Computed values

Task: estimate the r2SCAN+rVV10, from the Fermi surface result for Ba3Ga2Al3 (P63/mmc).
Answer: ⟨ωp⟩ 2.62 eV

Task: estimate the r2SCAN+rVV10, from the Fermi surface result for Ni2SbTe2 (P63/mmc).
Answer: ⟨ωp⟩ 3.66 eV

Task: estimate the r2SCAN, from the Fermi surface result for Sc5Ge3 (P6_3/mcm, No. 193).
Answer: ⟨ωp⟩ 1.70 eV

Q: What does r2SCAN, from the Fermi surface give for NiIrBe2 (Fm-3m, No. 225)?
A: The ⟨ωp⟩ is 7.17 eV.

Q: What does r2SCAN, from the Fermi surface give for LaCu2Si2 (I4/mmm, No. 139)?
A: The ⟨ωp⟩ is 4.98 eV.

Q: What does r2SCAN+rVV10, from the Fermi surface give for Li5Ir2 (P4/mbm, No. 127)?
A: The ⟨ωp⟩ is 5.00 eV.

Q: What does r2SCAN, from the Fermi surface give for RhGa2Al (P4_2/mnm, No. 136)?
A: The ⟨ωp⟩ is 1.84 eV.

Q: What does r2SCAN+D4, from the Fermi surface give for 1T-SiTe2?
A: The ⟨ωp⟩ is 3.37 eV.

Task: estimate the r2SCAN, from the Fermi surface result for SrIrB (Cmce, No. 64).
Answer: ⟨ωp⟩ 2.47 eV

Q: What does r2SCAN+rVV10, from the Fermi surface give for ThTe3 (Cmcm, No. 63)?
A: The ⟨ωp⟩ is 4.87 eV.

Q: What does r2SCAN+rVV10, from the Fermi surface give for In13N3 (R3m, No. 160)?
A: The ⟨ωp⟩ is 5.55 eV.

Q: What does r2SCAN, from the Fermi surface give for TiMo2 (P-3m1, No. 164)?
A: The ⟨ωp⟩ is 5.97 eV.

Task: estimate the r2SCAN, from the Fermi surface result for NbCoP2 (Pnma, No. 62).
Answer: ⟨ωp⟩ 3.10 eV

Task: estimate the r2SCAN, from the Fermi surface result for Ni2PdZn2 (I4/mmm, No. 139).
Answer: ⟨ωp⟩ 5.29 eV

Task: estimate the r2SCAN, from the Fermi surface result for Cu3Se2S (Amm2, No. 38).
Answer: ⟨ωp⟩ 3.16 eV

Q: What does r2SCAN+rVV10, from the Fermi surface give for Ni3GeTe2 (P6_3/mmc, No. 194)?
A: The ⟨ωp⟩ is 3.87 eV.

Q: What does r2SCAN, from the Fermi surface give for Zr3AlN (Cmcm, No. 63)?
A: The ⟨ωp⟩ is 3.70 eV.

Q: What does r2SCAN, from the Fermi surface give for Ba3Sr2Ge3 (I-42m)?
A: The ⟨ωp⟩ is 1.76 eV.

Q: What does r2SCAN, from the Fermi surface give for FeCoAs (P-62m, No. 189)?
A: The ⟨ωp⟩ is 1.09 eV.

Q: What does r2SCAN, from the Fermi surface give for YPtIn (P-62m)?
A: The ⟨ωp⟩ is 3.87 eV.

Task: estimate the r2SCAN+rVV10, from the Fermi surface result for Ca5Pt3Au2As5 (P-6m2, No. 187).
Answer: ⟨ωp⟩ 4.14 eV

Q: What does r2SCAN, from the Fermi surface give for Zr2HCl2 (C2/m, No. 12)?
A: The ⟨ωp⟩ is 3.08 eV.

Q: What does PBE, from the Fermi surface give for RhTa2Se5 (Cmcm)?
A: The ⟨ωp⟩ is 1.08 eV.

Task: estimate the PBE, from the Fermi surface result for Th3In5 (Cmcm, No. 63).
Answer: ⟨ωp⟩ 2.44 eV

Q: What does r2SCAN, from the Fermi surface give for CsPt3Pb3 (R-3m, No. 166)?
A: The ⟨ωp⟩ is 3.70 eV.

Task: estimate the r2SCAN, from the Fermi surface result for PtAuZn2 (P4/mmm).
Answer: ⟨ωp⟩ 7.02 eV

Task: estimate the r2SCAN, from the Fermi surface result for TaMoTe (P4/nmm, No. 129).
Answer: ⟨ωp⟩ 3.75 eV

Task: estimate the r2SCAN, from the Fermi surface result for Y3ScGe3 (R3c, No. 161).
Answer: ⟨ωp⟩ 0.62 eV

Q: What does r2SCAN, from the Fermi surface give for Ba4Pd4P3 (R3, No. 146)?
A: The ⟨ωp⟩ is 1.43 eV.

Q: What does r2SCAN, from the Fermi surface give for Sc3ZrIn2N2 (P3m1, No. 156)?
A: The ⟨ωp⟩ is 3.86 eV.

Q: What does r2SCAN, from the Fermi surface give for CsRuCuAs2 (I-4m2)?
A: The ⟨ωp⟩ is 3.70 eV.

Q: What does r2SCAN+rVV10, from the Fermi surface give for Hf2In5 (P4/mbm, No. 127)?
A: The ⟨ωp⟩ is 3.40 eV.